First-principles data

Compound	Space group	System	Functional	Remark	Result
amorphous phase of In-Ga-Zn-O with 2:1:2 cation stoichiometry	-	O atom (neighbours Zn at 1.88 Å (which has 4 O), Zn at 1.88 Å (4 O), In at 2.03 Å (5 O); 2.48 Å from the defect) at interstitial H (charge -1; as H on metal; nearest metals In at 1.8 Å, In at 2.0 Å, Zn at 2.4 Å, Zn at 2.7 Å and In at 3.2 Å)	HSE06 on r2SCAN geometries	such values missed their lab check; a learned potential made the glass; usually not the lowest form at this charge	quadrupole coupling C_Q of ¹⁷O 4.62 MHz; field-gradient asymmetry η 0.66
clean Nb(110) single-crystal surface	-	ordered monolayer of the carboxylic acid C5H10O2 (R-COOH → RCOO* + ½ H2, R = butyl), Γ = 4.34 molecules nm⁻², 1/cell	rev-vdW-DF2	a carboxylate has bent over, and binds through its carbon too	number of gauche bonds in the tails 0 per cell; mean number of bonds to the surface 9 per molecule; mean bond length from the molecule's O to the surface's Nb 2.31 Å; mean bond length from the molecule's C to the surface's Nb 2.50 Å
o-hafnium(IV) oxide	#29	complex formed by a Sr substitutional on Hf and a H interstitial, most favourable atomic arrangement for each defect charge	hybrid DFT (HSE06)	not checked against measurements	transition level above the valence band top at a hydrostatic volume change of -1.5% (-1/-3) 4.166 eV; transition level above the valence band top at a hydrostatic volume change of +1.5% (-1/-3) 4.119 eV; transition level above the valence band top at -2% biaxial strain in the (001) plane (-1/-3) 4.061 eV; transition level above the valence band top at +2% biaxial strain in the (001) plane (-1/-3) 4.187 eV; transition level above the valence band top at -1% strain under uniaxial stress along [100] (-1/-3) 4.120 eV; transition level above the valence band top at +1% strain under uniaxial stress along [100] (-1/-3) 4.157 eV
O vacancy complexed with NH near the amorphous HfO₂/monolayer WS₂ interface	-	within non-crystalline HfO₂, 1.1 Å from interface no. 1	HSE06+D3(BJ)	one site in one model; the passivant doesn't stay bonded at the defect; this method missed its lab check	transition level above valence band of monolayer WS2 (+2/0) 0.89 eV
germanium	-	substitutional Ag, at the measured lattice, charge -2, spin 1/2, about Cs symmetry, nucleus: Ge with 4 Ge at 2.45 to 2.46 Å, 4.01 Å from the atom with the most spin, mean of 2 alike	r2SCAN on HSE06 geometries	probably depends on the cell's size; sensitive to the k-mesh; the isotropic part lacks core polarization	isotropic ⁷³Ge hyperfine coupling a -10.9 MHz; axial ⁷³Ge hyperfine coupling b (A∥ = a + 2b) -2.00 MHz
bixbyite In2O3	Ia-3	Mo on In's site next to Zn on In's site, charge +2, on the In site with 6 O at 2.13 to 2.23 Å, atom: Zn with 4 O at 1.96 to 2.14 Å, part of the defect	PBEsol ΔSCF on r2SCAN geometries	such values missed their lab check, which had only other elements	core-level Zn 2p binding-energy shift (relative to Zn on In's site at charge -1) 1.34 eV
fluorinated α-Al2O3(0001), with 15.3 F per nm²	-	ligand transfer F* + GaCl3 → Cl* + GaFCl2, which hands Cl to a top Al atom (originally bonded to 3 O and 3 F), 1.37 nm² cell	transition-state theory on RPBE//r2SCAN+rVV10	r2SCAN+rVV10 missed its lab check on barriers; a surface atom is also pulled from its site	log10 of the rate of crossing the barrier in s⁻¹ (from the gas at 1 Torr, per free site, 150 °C) -27.6; log10 of the rate of crossing the barrier in s⁻¹ (from the gas at 1 Torr, per free site, 250 °C) -22.0; log10 of the rate of crossing the barrier in s⁻¹ (from the gas at 1 Torr, per free site, 350 °C) -18.2
rock-salt ZrN	Fm-3m	Ge migration by the vacancy mechanism, path: the lowest for long-range travel, on Zr's site, paired with a vacancy of Zr	DFT (r2SCAN)	a rival form or path lies close; not checked against measurements	lowest principal value of the saddle's elastic dipole less the ground state's orientation average (positive if it expands the crystal) 3.3 eV; middle principal value of the saddle's elastic dipole less the ground state's orientation average (positive if it expands the crystal) 8.2 eV; highest principal value of the saddle's elastic dipole less the ground state's orientation average (positive if it expands the crystal) 22.9 eV
adsorbed Al(CH₃)₃ on Me-amd-precovered (2.4 nm⁻²) Ru(101̄5)	-	1.69 nm² cell, Me-amd: N,N'-dimethylacetamidinate	RPBE//rev-vdW-DF2	the same calculation in rev-vdW-DF2 missed its lab check on clean surfaces; an adsorbed state may be short-lived; it may split as it lands; the clean surface was searched harder than the layer; the clean surface's cell may differ in width	change in adsorption energy from the clean surface (positive if weaker) 1.79 eV
boron nitride	#216	B recoil, E_PKA = 61.6 eV, single run, coordination 4 N, 184-atom box, 0 K, recoil angle ≈3° to [1̄1̄1̄] and 68° to a PKA-to-neighbor bond vector, impact parameter b = 0.2 Å for N 4.7 Å ahead	r2SCAN molecular dynamics	-	potential energy over the perfect crystal's (at 22.57 fs) 35.01 eV; potential energy over the perfect crystal's (at 34.05 fs) 42.39 eV; potential energy over the perfect crystal's (at 50.86 fs) 38.55 eV; potential energy over the perfect crystal's (at 75.93 fs) 29.46 eV; potential energy over the perfect crystal's (at 114.8 fs) 32.75 eV; potential energy over the perfect crystal's (at 172.29 fs) 28.58 eV
MnCl2(10-14)	-	reaction Mn(dmpe)* + 2 Cl* → Mn vacancy + MnCl2(dmpe)(g) (dmpe = 1,2-bis(dimethylphosphino)ethane) at a top Mn atom (originally bonded to 5 Cl), 1.58 nm² cell	rev-vdW-DF2//r2SCAN+rVV10	not checked against measurements	desorption energy of the etch product 2.47 eV
reaction Al(CH₃CH(CH₂)CH₃)Br* → Al(CH₃CH(CH₂)CH₃)* + Br* on Al-terminated D023-ZrAl₃(110)	-	-	harmonic transition-state theory on r2SCAN+rVV10//rev-vdW-DF2	the same calculation in rev-vdW-DF2 missed its lab check on barriers	log10 of the forward rate constant in s⁻¹ (200 °C) 10.9; log10 of the forward rate constant in s⁻¹ (300 °C) 11.1; log10 of the forward rate constant in s⁻¹ (400 °C) 11.3; log10 of the backward rate constant in s⁻¹ (300 °C, per site at unit coverages) 11.0